First-principles data

We ran optB88-vdW//rev-vdW-DF2 on the dissociation of adsorbed HCHO into adsorbed HCO and H on CH₂CHCH₂-precovered Rh(111) (3.0 CH₂CHCH₂ per nm²) (periodic surface cell of 1.01 square nanometres) (remark: the same calculation in rev-vdW-DF2 missed its lab check on clean surfaces' barriers) and found that its barrier height from the adsorbed reactant to the transition state is 0.17 eV, its reverse Ea relative to isolated adsorbed products is 0.65 eV and its ΔEa,app (covered − clean), with gas-phase reference states is -0.03 eV.
We ran r2SCAN+rVV10//rev-vdW-DF2 on Ir(acac)3* ⟶ Ir(CH₃C(O)CC(CH₃)O)(acac)2* + H* over Ir(211) at a precoverage of 5.5 CO nm⁻² (1.82 nm² cell, acac: acetylacetonate) (remark: the same calculation in rev-vdW-DF2 missed its lab check on clean surfaces' barriers) and found that its barrier height from the adsorbed reactant to the transition state is 0.38 eV and its ΔEa,app (covered − clean), with gas-phase reference states is 1.14 eV.